First-principles data

Task: estimate the RPBE//r²SCAN+rVV10 result for the etch step (*O)SiF3 + HF(g) + H2O(g) → *OH + H2O(g) + SiF4(g) (HF breaking the last Si-O back bond, with H2O as the proton's relay; once the site has reacted with 1 HF) on amorphous SiO2 slab carrying 4.1 F atoms per nm² of surface (Si center with bond distances of 1.56, 1.57 and 1.57 Å to F and 1.61 Å to O before reaction, 1.61 Å bond cleaved, 1.45 nm² simulation cell) (remark: not checked against measurements; one patch of a glass that a learned potential made; one site of one small amorphous model; the surface is metastable, as it has a lower form).
Answer: co-adsorption energy of both molecules before reaction (negative if bound) -0.15 eV, reaction energy (from the separated reactants to the separated products) -0.62 eV, reaction energy (from the separated reactants to the separated products, at the best site found) -0.63 eV, reaction energy (from the separated reactants to the adsorbed products, before desorption) -0.68 eV and desorption energy of both gaseous products 0.06 eV